With r2SCAN+SOC, we obtain for hole-type charge carriers in In<sub>2</sub>S<sub>3</sub> (indium sulphide) (Imm2) a thermopower at 600 K for a doping level of 1e+18 cm⁻³ of 677 μV/K, a thermopower at 600 K for a doping level of 1e+19 cm⁻³ of 478 μV/K, a thermopower at 600 K for a doping level of 1e+20 cm⁻³ of 282 μV/K and a thermopower at 600 K for a doping level of 1e+21 cm⁻³ of 99 μV/K.
With HSE06+SOC, we obtain for hole-type charge carriers in SrTa<sub>2</sub>O<sub>6</sub> (strontium metatantalate) (C2/m) a thermopower at 600 K for a doping level of 1e+18 cm⁻³ of 804 μV/K, a thermopower at 600 K for a doping level of 1e+19 cm⁻³ of 606 μV/K, a thermopower at 600 K for a doping level of 1e+20 cm⁻³ of 409 μV/K and a thermopower at 600 K for a doping level of 1e+21 cm⁻³ of 223 μV/K.
Calculations on n-type carriers in Cr2 O8 Zr1 (P-3m1) with HSE06+SOC yield a thermopower at 600 K for a doping level of 1e+18 cm⁻³ of -706 μV/K, a thermopower at 600 K for a doping level of 1e+19 cm⁻³ of -508 μV/K, a thermopower at 600 K for a doping level of 1e+20 cm⁻³ of -313 μV/K and a thermopower at 600 K for a doping level of 1e+21 cm⁻³ of -135 μV/K.
With HSE06+SOC, we obtain for holes in Ba2CaB6O12 (R-3c) a thermopower at 600 K for a doping level of 1e+18 cm⁻³ of 760 μV/K, a thermopower at 600 K for a doping level of 1e+19 cm⁻³ of 561 μV/K, a thermopower at 600 K for a doping level of 1e+20 cm⁻³ of 362 μV/K and a thermopower at 600 K for a doping level of 1e+21 cm⁻³ of 160 μV/K.
With r2SCAN+SOC, we obtain for hole-type charge carriers in B4 Re1 Th1 (Cmmm) (remark: The undoped crystal's own electrons and holes change the coefficient by 10 μV/K or more up to 10²¹ per cm³ at 300 K, up to 10²¹ at 600 K and up to 10²¹ at 900 K, and the second set's often at heavier doping and lower temperature too. Those values, of which some even have their sign reversed, hang on the overlap, and on giving electrons and holes the same relaxation time. r2SCAN can close a real gap. HSE06 gives these bands no gap) a thermopower at 600 K for a doping level of 1e+18 cm⁻³ of -10 μV/K, a thermopower at 600 K for a doping level of 1e+19 cm⁻³ of -10 μV/K, a thermopower at 600 K for a doping level of 1e+20 cm⁻³ of -11 μV/K and a thermopower at 600 K for a doping level of 1e+21 cm⁻³ of -12 μV/K.
With r2SCAN+SOC, we obtain for n-type carriers in Ag1 Ba1 S1 Sc1 Se2 (Cmcm) a thermopower at 600 K for a doping level of 1e+18 cm⁻³ of -595 μV/K, a thermopower at 600 K for a doping level of 1e+19 cm⁻³ of -398 μV/K, a thermopower at 600 K for a doping level of 1e+20 cm⁻³ of -213 μV/K and a thermopower at 600 K for a doping level of 1e+21 cm⁻³ of -81 μV/K.
Calculations on n-type carriers in K1 Te2 Y1 (R-3m) with r2SCAN+SOC yield a thermopower at 600 K for a doping level of 1e+18 cm⁻³ of -630 μV/K, a thermopower at 600 K for a doping level of 1e+19 cm⁻³ of -432 μV/K, a thermopower at 600 K for a doping level of 1e+20 cm⁻³ of -240 μV/K and a thermopower at 600 K for a doping level of 1e+21 cm⁻³ of -87 μV/K.
With r2SCAN+SOC, we obtain for n-type carriers in H10 Mg3 Sr2 (C2/m) a thermopower at 600 K for a doping level of 1e+18 cm⁻³ of -596 μV/K, a thermopower at 600 K for a doping level of 1e+19 cm⁻³ of -398 μV/K, a thermopower at 600 K for a doping level of 1e+20 cm⁻³ of -205 μV/K and a thermopower at 600 K for a doping level of 1e+21 cm⁻³ of -66 μV/K.
Calculations on hole-type charge carriers in 21R-carborundum with r2SCAN+SOC yield a thermopower at 600 K for a doping level of 1e+19 cm⁻³ of 490 μV/K, a thermopower at 600 K for a doping level of 1e+20 cm⁻³ of 294 μV/K and a thermopower at 600 K for a doping level of 1e+21 cm⁻³ of 121 μV/K.
With r2SCAN+SOC, we obtain for n-type carriers in Cs1 Ge1 S5 Ta1 (P-1) (remark: The undoped crystal's own electrons and holes change the coefficient by 10 μV/K or more up to 10¹⁸ per cm³ at 900 K, and the second set's often at heavier doping and lower temperature too. Those values hang on the gap, and on giving electrons and holes the same relaxation time. r2SCAN usually makes a gap too narrow. HSE06 gives these bands a gap of 1.70 eV) a thermopower at 600 K for a doping level of 1e+18 cm⁻³ of -603 μV/K, a thermopower at 600 K for a doping level of 1e+19 cm⁻³ of -404 μV/K, a thermopower at 600 K for a doping level of 1e+20 cm⁻³ of -209 μV/K and a thermopower at 600 K for a doping level of 1e+21 cm⁻³ of -40 μV/K.
With HSE06+SOC, we obtain for hole-type charge carriers in ordered Mg<sub>0.75</sub>Hg<sub>0.25</sub>Te (P-43m) a thermopower at 600 K for a doping level of 1e+18 cm⁻³ of 613 μV/K, a thermopower at 600 K for a doping level of 1e+19 cm⁻³ of 415 μV/K, a thermopower at 600 K for a doping level of 1e+20 cm⁻³ of 225 μV/K and a thermopower at 600 K for a doping level of 1e+21 cm⁻³ of 85 μV/K.
With r2SCAN+SOC, we obtain for hole-type charge carriers in B3 Bi1 F12 (P6<sub>3</sub>/m) (remark: The holes are so heavy that they may hop rather than move in bands, which the calculation assumes) a thermopower at 600 K for a doping level of 1e+18 cm⁻³ of 812 μV/K, a thermopower at 600 K for a doping level of 1e+19 cm⁻³ of 613 μV/K, a thermopower at 600 K for a doping level of 1e+20 cm⁻³ of 415 μV/K and a thermopower at 600 K for a doping level of 1e+21 cm⁻³ of 213 μV/K.
With r2SCAN+SOC, we obtain for electrons in Ag2Ga2Se3S (C2) a thermopower at 600 K for a doping level of 1e+18 cm⁻³ of -324 μV/K, a thermopower at 600 K for a doping level of 1e+19 cm⁻³ of -148 μV/K and a thermopower at 600 K for a doping level of 1e+20 cm⁻³ of -47 μV/K.
With r2SCAN+SOC, we obtain for holes in Y2(CN2)3 (R-3c) a thermopower at 600 K for a doping level of 1e+18 cm⁻³ of 826 μV/K, a thermopower at 600 K for a doping level of 1e+19 cm⁻³ of 628 μV/K, a thermopower at 600 K for a doping level of 1e+20 cm⁻³ of 429 μV/K and a thermopower at 600 K for a doping level of 1e+21 cm⁻³ of 230 μV/K.
Calculations on holes in TiFe (Pm-3m) with HSE06+SOC yield a thermopower at 600 K for a doping level of 1e+18 cm⁻³ of 5 μV/K, a thermopower at 600 K for a doping level of 1e+19 cm⁻³ of 5 μV/K, a thermopower at 600 K for a doping level of 1e+20 cm⁻³ of 5 μV/K and a thermopower at 600 K for a doping level of 1e+21 cm⁻³ of 8 μV/K.
With r2SCAN+SOC, we obtain for hole-type charge carriers in cubic Rb<sub>2</sub>KHoF<sub>6</sub> (remark: The holes are so heavy that they may hop rather than move in bands, which the calculation assumes) a thermopower at 600 K for a doping level of 1e+18 cm⁻³ of 897 μV/K, a thermopower at 600 K for a doping level of 1e+19 cm⁻³ of 699 μV/K, a thermopower at 600 K for a doping level of 1e+20 cm⁻³ of 501 μV/K and a thermopower at 600 K for a doping level of 1e+21 cm⁻³ of 302 μV/K.
Calculations on hole-type charge carriers in Ca1 Nb1 O6 V1 (P-31c) with r2SCAN+SOC yield a thermopower at 600 K for a doping level of 1e+18 cm⁻³ of 812 μV/K, a thermopower at 600 K for a doping level of 1e+19 cm⁻³ of 614 μV/K, a thermopower at 600 K for a doping level of 1e+20 cm⁻³ of 416 μV/K and a thermopower at 600 K for a doping level of 1e+21 cm⁻³ of 219 μV/K.
Calculations on n-type carriers in Bi2 O2 Se3 Sr2 (C2/m) with r2SCAN+SOC (remark: The undoped crystal's own electrons and holes change the coefficient by 10 μV/K or more up to 10¹⁸ per cm³ at 900 K, and the second set's often at heavier doping and lower temperature too. Those values hang on the gap, and on giving electrons and holes the same relaxation time. r2SCAN usually makes a gap too narrow. HSE06 gives these bands a gap of 1.25 eV) yield a thermopower at 600 K for a doping level of 1e+18 cm⁻³ of -630 μV/K, a thermopower at 600 K for a doping level of 1e+19 cm⁻³ of -432 μV/K, a thermopower at 600 K for a doping level of 1e+20 cm⁻³ of -236 μV/K and a thermopower at 600 K for a doping level of 1e+21 cm⁻³ of -69 μV/K.
With HSE06+SOC, we obtain for n-type carriers in Ag2 O6 Te1 Zr1 (R-3) a thermopower at 600 K for a doping level of 1e+18 cm⁻³ of -520 μV/K, a thermopower at 600 K for a doping level of 1e+19 cm⁻³ of -331 μV/K, a thermopower at 600 K for a doping level of 1e+20 cm⁻³ of -184 μV/K and a thermopower at 600 K for a doping level of 1e+21 cm⁻³ of -72 μV/K.
With HSE06+SOC, we obtain for holes in ScAlO3 (P21/m) a thermopower at 600 K for a doping level of 1e+18 cm⁻³ of 828 μV/K, a thermopower at 600 K for a doping level of 1e+19 cm⁻³ of 630 μV/K, a thermopower at 600 K for a doping level of 1e+20 cm⁻³ of 432 μV/K and a thermopower at 600 K for a doping level of 1e+21 cm⁻³ of 236 μV/K.
Calculations on holes in SmH3 (P-3c1) with HSE yield a thermopower at 600 K for a doping level of 1e+18 cm⁻³ of 383 μV/K, a thermopower at 600 K for a doping level of 1e+19 cm⁻³ of 247 μV/K and a thermopower at 600 K for a doping level of 1e+20 cm⁻³ of 89 μV/K.
With HSE06+SOC, we obtain for n-type carriers in BaTi<sub>2</sub>O<sub>5</sub> (BT2) (Pnma) a thermopower at 600 K for a doping level of 1e+18 cm⁻³ of -692 μV/K, a thermopower at 600 K for a doping level of 1e+19 cm⁻³ of -493 μV/K, a thermopower at 600 K for a doping level of 1e+20 cm⁻³ of -297 μV/K and a thermopower at 600 K for a doping level of 1e+21 cm⁻³ of -118 μV/K.
With HSE, we obtain for electrons in NaSmSe2 (R-3m) a thermopower at 600 K for a doping level of 1e+18 cm⁻³ of -607 μV/K, a thermopower at 600 K for a doping level of 1e+19 cm⁻³ of -409 μV/K, a thermopower at 600 K for a doping level of 1e+20 cm⁻³ of -218 μV/K and a thermopower at 600 K for a doping level of 1e+21 cm⁻³ of -74 μV/K.
With r2SCAN+SOC, we obtain for n-type carriers in Li1 Na1 Se1 (Pnma) a thermopower at 600 K for a doping level of 1e+18 cm⁻³ of -412 μV/K, a thermopower at 600 K for a doping level of 1e+19 cm⁻³ of -221 μV/K and a thermopower at 600 K for a doping level of 1e+20 cm⁻³ of -75 μV/K.
Calculations on hole-type charge carriers in β-ruthenium tetraphosphide (P-1) with r2SCAN+SOC (remark: The undoped crystal's own electrons and holes change the coefficient by 10 μV/K or more up to 10¹⁸ per cm³ at 900 K, and the second set's often at heavier doping and lower temperature too. Those values hang on the gap, and on giving electrons and holes the same relaxation time. r2SCAN usually makes a gap too narrow. HSE06 gives these bands a gap of 1.92 eV) yield a thermopower at 600 K for a doping level of 1e+18 cm⁻³ of 700 μV/K, a thermopower at 600 K for a doping level of 1e+19 cm⁻³ of 502 μV/K, a thermopower at 600 K for a doping level of 1e+20 cm⁻³ of 306 μV/K and a thermopower at 600 K for a doping level of 1e+21 cm⁻³ of 126 μV/K.
With r2SCAN+SOC, we obtain for hole-type charge carriers in Mo1 N1 Ta1 (P4/nmm) (remark: The undoped crystal's own electrons and holes change the coefficient by 10 μV/K or more up to 10²¹ per cm³ at 300 K, up to 10²¹ at 600 K and up to 10²¹ at 900 K, and the second set's often at heavier doping and lower temperature too. Those values hang on the overlap, and on giving electrons and holes the same relaxation time. r2SCAN can close a real gap. HSE06 gives these bands no gap) a thermopower at 600 K for a doping level of 1e+18 cm⁻³ of 4 μV/K, a thermopower at 600 K for a doping level of 1e+19 cm⁻³ of 4 μV/K, a thermopower at 600 K for a doping level of 1e+20 cm⁻³ of 4 μV/K and a thermopower at 600 K for a doping level of 1e+21 cm⁻³ of 2 μV/K.
With HSE06+SOC, we obtain for n-type carriers in Ag2 Mg1 S4 Si1 (I-4) a thermopower at 600 K for a doping level of 1e+18 cm⁻³ of -407 μV/K, a thermopower at 600 K for a doping level of 1e+19 cm⁻³ of -217 μV/K and a thermopower at 600 K for a doping level of 1e+20 cm⁻³ of -73 μV/K.
Calculations on n-type carriers in MgSb<sub>2</sub>F<sub>12</sub> (magnesium hexafluoroantimonate) (P-1) with HSE06+SOC yield a thermopower at 600 K for a doping level of 1e+18 cm⁻³ of -550 μV/K, a thermopower at 600 K for a doping level of 1e+19 cm⁻³ of -354 μV/K, a thermopower at 600 K for a doping level of 1e+20 cm⁻³ of -169 μV/K and a thermopower at 600 K for a doping level of 1e+21 cm⁻³ of -45 μV/K.
Calculations on n-type carriers in B6 C1 Li1 (Amm2) with HSE06+SOC yield a thermopower at 600 K for a doping level of 1e+18 cm⁻³ of -440 μV/K, a thermopower at 600 K for a doping level of 1e+19 cm⁻³ of -247 μV/K and a thermopower at 600 K for a doping level of 1e+20 cm⁻³ of -89 μV/K.
Calculations on n-type carriers in ordered In<sub>0.5</sub>Ga<sub>0.5</sub>F<sub>2</sub> (C2/c) with HSE06+SOC yield a thermopower at 600 K for a doping level of 1e+18 cm⁻³ of -515 μV/K, a thermopower at 600 K for a doping level of 1e+19 cm⁻³ of -320 μV/K, a thermopower at 600 K for a doping level of 1e+20 cm⁻³ of -159 μV/K and a thermopower at 600 K for a doping level of 1e+21 cm⁻³ of -93 μV/K.
Calculations on electrons in ZnP4 (P41212) with r2SCAN+SOC (remark: The undoped crystal's own electrons and holes change the coefficient by 10 μV/K or more up to 10¹⁸ per cm³ at 900 K, and the second set's often at heavier doping and lower temperature too. Those values hang on the gap, and on giving electrons and holes the same relaxation time. r2SCAN usually makes a gap too narrow. HSE06 gives these bands a gap of 1.55 eV) yield a thermopower at 600 K for a doping level of 1e+18 cm⁻³ of -714 μV/K, a thermopower at 600 K for a doping level of 1e+19 cm⁻³ of -516 μV/K, a thermopower at 600 K for a doping level of 1e+20 cm⁻³ of -320 μV/K and a thermopower at 600 K for a doping level of 1e+21 cm⁻³ of -141 μV/K.
With HSE06+SOC, we obtain for holes in PbS2 (I4/mcm) a thermopower at 600 K for a doping level of 1e+18 cm⁻³ of 110 μV/K, a thermopower at 600 K for a doping level of 1e+19 cm⁻³ of 171 μV/K and a thermopower at 600 K for a doping level of 1e+20 cm⁻³ of 56 μV/K.